A large monolayer island on the (111) surface of copper in Fm3̄m, No. 225 (unreconstructed, Wulff construction at 0 K from the close-packed A (square microfacet) and B (triangular microfacet) steps and the open step along [112̄]) was studied in GGA-PBEsol (remark: the same calculation in r2SCAN+rVV10 missed its lab check), where its total length of open steps running along [112̄], normalised to the island perimeter equals 1 %. CH₂CH₂OH adsorbed on an Ir(111) slab already carrying 2.5 Me-amd per nm² (1.61 nm² cell, Me-amd: N,N'-dimethylacetamidinate) was studied in r²SCAN+rVV10//rev-vdW-DF2 (remark: the same calculation in rev-vdW-DF2 missed its lab check on clean surfaces; the clean surface's cell may differ in width), where its adsorption energy penalty vs. the clean surface (positive = weaker binding) equals 0.41 eV. Within GGA-PBEsol, the band of the torsion of CH3 bonded to N (mixed with the symmetric Ru-N stretch of N bonded to two C and two Ru; motion of the slab's own bonds; one mode per cell) at the reacting site after the step SiMe3(NMe2) → SiMe3* + NMe2* on Ru(0001) covered by a quarter monolayer of hcp-hollow O in a (2×2) structure (cell area 1.0 nm²) (remark: such values missed their lab check in r2SCAN+rVV10; the product may have lower forms) is found to have an ω_harm of 388 1/cm. Within PBE0-D3(BJ)/SMD//B3LYP-D4, the aqueous oxidation of the Si-Si bond of Si(OH)3-SiH2BH3⁻ (a cluster model of boron-doped silicon) by peracetic acid (stepwise oxidative pathway, 1 M etchant, 3 added explicit waters) (remark: this method missed its lab check; in ωB97M-V/SMD it lies below a neighboring minimum, so is no barrier from that side) is found to have a G(TS2) − G(separated reactants) for H transfer at 25 °C of 75.4 kJ mol⁻¹.